First-principles data

Ni3Al (Pm-3m), randomly placed Al atoms on Ni sites, 2.9 per 100 lattice sites, or 4% of the Ni sites, begun with parallel moments, atoms at rest, averaged over directions | r2SCAN + Kubo-Greenwood on PBEsol geometries (remark: the extrapolation to zero broadening is over 20% unsure; spin-orbit coupling, which is left out, would probably raise it; any ferromagnetism of this host is weak, and may not be real; this functional tends to overestimate metals' moments) | residual resistivity of one spin channel alone (spin parallel to the starting moments) 26 μΩ cm | residual resistivity of one spin channel alone (spin antiparallel to the starting moments) 74 μΩ cm
solution-phase reaction Si(OH)2(CH3)(OSiH3) + NH2OH → CH4 + Si(OH)2(ONH2)(OSiH3) (solvent: water), non-ionized species at 1 mol·L⁻¹ in pure water, solvent not modeled explicitly | ωB97M-V/C-PCM//B3LYP-D4 (remark: checked against only a few measurements) | Gibbs energy of reaction at 25 °C -91.0 kJ/mol
amorphous In-Ga-Zn oxide (In:Ga:Zn = 5:1:6), O atom (bonded to 1 In and 3 Zn; 3.58 Å from the defect) at an O vacancy holding one H (charge -1; as H on metal; the missing O was bonded to 1 In, 1 Ga and 2 Zn; nearest metals Ga at 1.5 Å, Zn at 1.9 Å, In at 2.0 Å, Zn at 2.7 Å and Zn at 2.8 Å) | LAK on r2SCAN geometries (remark: such values missed their lab check; a learned potential made the glass; it may ionize in a larger cell; metals trap two of the electrons, and in HSE06 such forms are almost never as stable as charge +1) | quadrupole coupling C_Q of ¹⁷O -4.49 MHz
the reaction CH3CH2OH* → CH3CHOH* + H* on Mo(110) precovered with 8.9 Cl per nm², 1.12 nm² cell | rev-vdW-DF2 (remark: not checked against measurements; the layer rearranges into a higher form than its reference, and a lower one may exist; an adsorbed state may be short-lived) | reaction energy (each species adsorbed separately) 1.25 eV
a free-standing (010) film of 6 cation layers cut from polar orthorhombic (Pca21) HfO2, polar axis c, with 2 HF taken up on each face per 26 Å² cell | r2SCAN+rVV10 (remark: not checked against measurements) | change from the bulk in the spacing between cation layers 1 and 2 (counted from the surface, mean of both faces) -1.2 % | change from the bulk in the spacing between cation layers 3 and 4 (counted from the surface, mean of both faces) -0.2 %
P-4m2 phase of Si3Ge with nitrogen substituted for 2.08% of its germanium atoms (2.5×10²⁰ dopants per cm³), ordered alloy host, neutral dopants in a periodic supercell, lattice fixed at undoped r2SCAN values, Cs site, without spin-orbit coupling | LAK on r2SCAN geometries (remark: not checked against measurements; another form is close in energy, and other methods may prefer it) | shift of the valence band edge on doping (aligned at the host's cores) -0.008 eV | spectral weight kept by the valence band edge 95 % | share of the valence band edge on N 0.6 % | spin splitting of the valence band edge (minority minus majority) -0.007 eV | shift of the conduction band edge on doping (aligned at the host's cores) -0.030 eV | spectral weight kept by the conduction band edge 61 %
hafnon (hafnium orthosilicate), nearest-neighbor La(Hf)–V(O) pair, charge -1, atom: Si with 3 O at 1.67 to 1.69 Å, 1.4 Å from the defect | DFT-r2SCAN (remark: the vacancy's electrons may be shared out unevenly) | Bader charge of Si (ground state) 1.87 e | change in the Bader charge of Si (from the perfect crystal) -1.32 e
free-standing TiO2(110) thin film (rutile, P42/mnm, 6 cation layers), dopants in the second cation layer: 1 Ca for Ti and 1 O vacancy in a bare 2×1 cell of 38 Å² | r2SCAN+rVV10 (remark: not checked against measurements; includes a move of the O vacancy to the surface; the k-mesh can miss a band edge) | ionisation energy (face near the dopants) 7.33 eV | ionisation energy (far face) 7.63 eV | electron affinity (face near the dopants) 4.96 eV | electron affinity (far face) 5.27 eV | calculated band gap (counting any surface states) 2.37 eV
Si0.5Ge0.5(100) with OH bound to the Si and H bound to the Ge of every dimer, alternately on either side of the row, recoil ejection of Si(OH) from the surface, outward-normal kick to the whole Si(OH) group, 2 Si-Si and 1 Si-Ge bonds to the surface, Si 2.18 Å below the highest atom, 1.22 nm² cell, 0 K | r2SCAN molecular dynamics (remark: not checked against measurements; a weaker kick sends it skimming sideways, and might free it in the end; the threshold for a recoil of one of its atoms alone could be quite different) | threshold recoil energy 8.19 eV | ratio of the threshold recoil energy to the frozen-atom removal energy 1.34
amorphous-phase Ga2O3, O atom (bonded to 3 Ga; 2.46 Å from the defect) at an O vacancy holding two H (charge 0; as two H on metals; the missing O was bonded to 3 Ga; nearest metals Ga at 1.6 Å, Ga at 2.0 Å, Ga at 2.1 Å, Ga at 3.0 Å and Ga at 3.6 Å) | DFT-r2SCAN (remark: not checked against measurements; a learned potential made the glass; with the core hole its sign may differ) | initial-state O 1s binding-energy shift (relative to its element's mean in the defect-free film) 0.05 eV | initial-state O 1s binding-energy shift (relative to the same atom without the defect) -0.17 eV
(000-1) face of 4H-SiC with one hydrogen atom bonded to every surface carbon atom, etch step (*Si)3CH + HF(g) + H2O(g) → (*Si)3CF + H2(g) + H2O(g) (HF replacing H, with H2O as the proton's relay), lateral cell size: 0.98 nm² | r2SCAN+rVV10 (remark: on the hexagonally stacked one of this polytype's two terraces) | highest occupied level of the slab (before the step, relative to vacuum) -4.09 eV | lowest unoccupied level of the slab (before the step, relative to vacuum) -1.16 eV | highest occupied level of the slab (after the step, with any gaseous product gone, relative to vacuum) -4.50 eV | lowest unoccupied level of the slab (after the step, with any gaseous product gone, relative to vacuum) -1.63 eV
a-InGaZnO (In:Ga:Zn = 1:1:2), O atom (of a hydroxyl; neighbours Zn at 2.09 Å (which has 4 O), In at 2.16 Å (6 O), In at 2.32 Å (5 O); H at 0.995 Å; 1.0 Å from the defect) at interstitial H (charge +1; as a hydroxyl; nearest metals Zn at 2.5 Å, Zn at 2.5 Å, In at 2.7 Å, In at 2.7 Å and In at 2.7 Å), convolved with a 1 eV broadening function, energies calibrated on the observed peak of ZnO | r2SCAN with half a core hole (remark: not checked against measurements; a learned potential made the glass; includes a lasting rearrangement of the glass) | peak cross-section of the O K-edge absorption (the only peak) 1.72 Mb
diamond cubic silicon (Fd-3m, #227), nearest-neighbor S(Si)–F(i) pair, charge 0, spin 1/2, about Cs symmetry, nucleus: F with 1 Si at 1.62 Å, part of the defect, 3.24 Å from the atom with the most spin | PBEsol on HSE06 geometries (remark: probably depends on the cell's size; sensitive to the k-mesh; rough, as it's sensitive to the k-mesh; in a test radical the isotropic part was over 25% off the all-electron value) | isotropic ¹⁹F hyperfine coupling a 36.5 MHz | axial ¹⁹F hyperfine coupling b (A∥ = a + 2b) 3.50 MHz
splitting of surface-bound CH3CH(CH3)NCH2 into surface-bound CH3CH(CH3)NCH and one hydrogen adatom on the nickel/silicon-terminated (010) face of NiSi (b the shortest axis, c the longest) | r2SCAN+rVV10//rev-vdW-DF2 (remark: the same calculation in rev-vdW-DF2 missed its lab check) | activation barrier from the adsorbed reactant 1.17 eV | energy of the transition state relative to the gas-phase reactant -1.75 eV
gas-phase ion-pair formation e⁻ + V(NtBu)H3 → V(NtBu)H2⁺ (rearranged) + H⁻ + e⁻ | PBE0-D3(BJ)//ωB97X-D3(BJ) (remark: not checked against measurements; the double hybrid and the other functionals disagree) | thermochemical threshold energy at 0 K 7.46 eV
monoclinic zirconium oxide, nearest-neighbor Sc(Zr)–V(O) pair, charge 0, spin 1/2, on the O site with 3 Zr at a mean 2.09 Å, about C1 symmetry, nucleus: Zr with 6 O at 2.04 to 2.26 Å, with the most spin | r2SCAN on HSE06 geometries (remark: hardly checked against measurements for such a metal; much of the isotropic part may be the PAW potential's error; the isotropic part is numerically unsure by about 3 MHz; the orbital term is left out, and may be large; the isotropic part lacks core polarization; in a test radical the isotropic part was over 25% off the all-electron value) | isotropic ⁹¹Zr hyperfine coupling a -84.7 MHz